Computed values

Calculations on ZrN [P63/mmc] (-1.5% uniaxial strain along [11-20]) with PBEsol (remark: doubtful) yield a Fermi-surface average of vF of 4.825 10⁵ m/s.
Calculations on Ge3Si [P-3m1, no. 164] (+1.6% uniaxial strain along [0001], other dimensions held) with RPBE yield a lowest Γ-point phonon frequency excluding acoustic modes (imaginary reported as negative) of 55.57 1/cm.
Calculations on NaSeH [Pbcm] with PBEsol yield a calculated density of 3.040 g/cm^3, an avg. NN distance rNN of 1.962 angstrom, a unit-cell edge length a of 3.836 angstrom, a cell parameter along the b axis of 7.496 angstrom, a length of lattice vector c of 7.824 angstrom and an average distance from the Se site to its first coordination shell of 1.500 angstrom.
Calculations on the Fe-Co-Pd compound Fe2CoPd [P4/mmm, no. 123] with WC yield a mean density of states in a window of roughly ±0.2 eV centred on EF of 0.747 states/eV per atom, a Fermi-surface average of vF of 3.341 10⁵ m/s, a spin polarization around the Fermi energy of -60.01 % and a highest spin moment of any atom of 2.807 Bohr magnetons.
Calculations on the W-Mo compound W2Mo [P-3m1, no. 164] (+1.5% biaxial strain in the (0001) plane) with EAM (force field) yield an E(ε) − E(0) of 11.42 meV/atom and an average in-plane stress (tensile positive) of 7.586 GPa.
With PBEsol, we obtain for ScPb2TaO6 [Amm2] (+1% uniaxial strain along [001], other dimensions held) an avg. NN distance rNN of 2.040 angstrom, a distance from tantalum to the closest atom in its first coordination shell of 1.888 angstrom and a maximum distance from Ta to its first-shell neighbors of 1.960 angstrom.
Calculations on Ag3Cu3Sb2 (silver copper antimonide) [Pmm2, no. 25] with PET-OMat-S (machine-learned potential) yield a cell volume per atom of 17.7 Å^3/atom.
With PBEsol, we obtain for Co2ZnO3 [C2/m] (spins alternating (010) planes) a theoretical bandgap of 0.00 eV.
With PBE+D3(BJ), we obtain for WSSe [P-3m1, no. 164] (+1% biaxial strain in the (0001) plane) (remark: doubtful: the gap is so narrow that the bands may be inverted) an effective mass of electrons of 0.72 m0.
With MACE-MPA-0 (machine-learned potential), we obtain for the W-Mo compound WMo [R3, no. 146] (-2.4% biaxial strain in the (10-10) plane) a cell volume per atom of 15.8 Å^3/atom.
With PET-OMAD-S (machine-learned potential), we obtain for SnMgSiGeN4 [Cm, no. 8] a cell volume per atom of 12.6 Å^3/atom.
Calculations on zinc-blende SnGe (-3% biaxial strain in the (001) plane) with PET-OMAD-S (machine-learned potential) (remark: without LO-TO splitting) yield an ω_max(Γ) of 238 1/cm.
Calculations on SrTiO3 (strontium titanium oxide) [Amm2, no. 38] (+1.6% uniaxial strain along [100], other dimensions held) with PBEsol yield an avg. NN distance rNN of 2.077 angstrom, a distance from titanium to the closest atom in its first coordination shell of 1.902 angstrom and a maximum distance from Ti to its first-shell neighbors of 2.002 angstrom.
With PBEsol, we obtain for PtNi3Ge4 [Pm] (+1% biaxial strain in the (100) plane, other dimensions held) a mean density of states in a window of roughly ±0.2 eV centred on EF of 0.374 states/eV per atom.
Calculations on Ta3NbC4 (tantalum niobium carbide) [R-3m, no. 166] with PET-MAD-S 1.6 (machine-learned potential) (remark: without LO-TO splitting) yield an ω_max(Γ) of 622 1/cm.
With PBE+D3(BJ), we obtain for ZrSnS2Se2 [P3m1, no. 156] a calculated density of 5.012 g/cm^3, an avg. NN distance rNN of 2.619 angstrom, a unit-cell edge length a of 3.720 angstrom, a length of lattice vector c of 11.95 angstrom and a mean distance d_avg of the 6 nearest atoms from the Zr site of 2.628 angstrom.
Calculations on Sn4SSe3 [Pm, no. 6] with PBE (remark: doubtful: it includes the strain energy of another functional's geometry) yield a formation energy from the elements of -0.43 eV per atom.
With r²SCAN, we obtain for the Ag-Cu-Al compound AgCu2Al3 [P2/m, no. 10] (+2.25% shear strain between [100] and [010]) an avg. NN distance rNN of 2.597 angstrom, a distance from silver to the closest atom in its first coordination shell of 2.625 angstrom and a maximum distance from Ag to its first-shell neighbors of 2.843 angstrom.
With PBE+rVV10L, we obtain for Mo4S5SeTe2 [Cm, no. 8] an effective mass of electrons of 0.68 m0.
Calculations on Sn3SSe2 [P-3m1, no. 164] (on the lattice of Pb3SSe2) with PBEsol yield an avg. NN distance rNN of 2.983 angstrom and an average distance from the Sn site to its first coordination shell of 3.327 angstrom.
With PBEsol, we obtain for CaTiO3 (calcium titanium oxide) [P4mm, no. 99] a calculated density of 3.892 g/cm^3, an avg. NN distance rNN of 1.967 angstrom, a unit-cell edge length a of 3.801 angstrom, a length of lattice vector c of 4.015 angstrom and a mean distance d_avg of the 8 nearest atoms from the Ca site of 2.564 angstrom. Experimentally, CaTiO3 (Pnma) has a density of 4 g/cm³.
Calculations on CaF2-type NiSi2 with rVV10 yield a mean density of states in a window of roughly ±0.2 eV centred on EF of 0.308 states/eV per atom, a Fermi-surface average of vF of 7.097 10⁵ m/s, a modulus of rigidity (Hill average) of 42.99 GPa, a Hill Young's modulus EH of 116.6 GPa, a C11 of 166.2 GPa and a C12 of 118.7 GPa.
Calculations on Mo3InTe3 (molybdenum indium telluride) [P63/m, no. 176] (+1.5% biaxial strain in the (0001) plane) with r²SCAN yield a strain perpendicular to the (0001) plane of -0.305 %.
With CHGNet 0.3.0 (machine-learned potential), we obtain for TaV2MoO6 (tantalum vanadium molybdenum oxide) [R3, no. 146] (+1% uniaxial strain along [0001]) (remark: doubtful: it relaxed to a cell whose proportions differ from the given one's by over 8%) an E(ε) − E(0) of 0.262 meV/atom and a uniaxial stress (+ tensile, − compressive) of 0.678 GPa.
Calculations on Re4S4SeTe3 [Pm, no. 6] with r2SCAN+D3(BJ) yield a formation energy from the elements of -0.24 eV per atom.
With rev-vdW-DF2, we obtain for Hf4ZrN5 (hafnium zirconium nitride) [R-3m, no. 166] (at 3 GPa) a cell volume per atom of 11.4 Å^3/atom.
Calculations on Ga3AlAs4 [I-42m] with rev-vdW-DF2 yield a cell volume per atom of 23.7 Å^3/atom.
With PBE, we obtain for GaAlN2 [P3m1] (remark: doubtful: it includes the strain energy of another functional's geometry) a formation energy from the elements of -0.95 eV per atom.
With mBJ, we obtain for Sc2GaAl2N5 (scandium gallium aluminum nitride) [C2/m, no. 12] a theoretical smallest direct gap of 2.442 eV.
Calculations on CoPt2Si6 (cobalt platinum silicide) [P-3m1, no. 164] with revPBE yield a mean density of states in a window of roughly ±0.2 eV centred on EF of 0.177 states/eV per atom.
With PET-OMat-S (machine-learned potential), we obtain for Ga5BAs6 [P3m1] a formation energy from the elements of -0.17 eV per atom.
With PBE, we obtain for β-Ge3N4 (started as P63/m) a cell volume per atom of 12.7 Å^3/atom.